DFT results

* NiPd2PtSi4 in P4mm: MACE-MPA-0 (machine-learned potential) stiffness matrix element C44 69.34 GPa, Poisson's ratio (Hill) 0.337, longitudinal sound speed in the polycrystalline material 5.336 km/s, transverse sound velocity v_t of the polycrystalline aggregate 2.648 km/s, Θ_D (elastic) 370.0 K
* NaLiSbNbO6 in R3: SevenNet-l3i5+D3(BJ) (machine-learned potential) stiffness matrix element C44 90.09 GPa, Poisson's ratio (Hill) 0.257, longitudinal sound speed in the polycrystalline material 7.084 km/s, transverse sound velocity v_t of the polycrystalline aggregate 4.049 km/s, Θ_D (elastic) 596.7 K
* ordered HgS0.5Se0.5 in P3m1: Stillinger-Weber (force field) stiffness matrix element C44 19.13 GPa
* Al2NP in P-4m2: PET-MAD-S 1.6 (machine-learned potential) stiffness matrix element C44 92.40 GPa, Poisson's ratio (Hill) 0.284, estimated Vickers hardness (empirical correlation) 10.23 GPa, longitudinal sound speed in the polycrystalline material 8.976 km/s, transverse sound velocity v_t of the polycrystalline aggregate 4.932 km/s, Θ_D (elastic) 667.5 K
* Ni5Th in P6/mmm: PET-OMat-S (machine-learned potential) stiffness matrix element C44 70.57 GPa, Poisson's ratio (Hill) 0.312, longitudinal sound speed in the polycrystalline material 4.901 km/s, transverse sound velocity v_t of the polycrystalline aggregate 2.562 km/s, Θ_D (elastic) 354.5 K [experimental value: Debye temperature 365.5 K (Haucke compound, polycrystal, calorimetric, low-temperature calorimetry)]
* LaSi2TaO8 in I-4m2: SevenNet-0+D3(BJ) (machine-learned potential) stiffness matrix element C44 49.69 GPa
* Cd4CsP3 in R-3m: DFT (LDA) stiffness matrix element C44 27.47 GPa, Poisson's ratio (Hill) 0.299, longitudinal sound speed in the polycrystalline material 3.977 km/s, transverse sound velocity v_t of the polycrystalline aggregate 2.131 km/s, Θ_D (elastic) 245.4 K
* OsNbLi2N6 in R-3: MACE-MPA-0 (machine-learned potential) stiffness matrix element C44 59.21 GPa